DFT-LDA predicts that Al2Ga2P3N (I-42m, #121) has a density of 3.651 g/cc, an average nearest-neighbour interatomic distance of 2.103 Å, a unit-cell edge length a of 5.168 Å, a lattice parameter c of 20.46 Å, a mean P–neighbor distance (4 nearest neighbors) of 2.330 Å and a mean N–neighbor distance (4 nearest neighbors) of 1.974 Å. GGA-PBEsol predicts that NiPdSi4 (R-3m, #166) has an average DOS within approximately ±0.4 eV of the Fermi level of 0.320 states/eV per atom. MACE-MPA-0 (machine-learned potential) predicts that ZnSiS3 (Cc, #9) has a K0 of 39 GPa. PET-OMat-S (machine-learned potential) predicts that Sn4AgAuPd4 (Pm, #6) has a K0 of 98 GPa.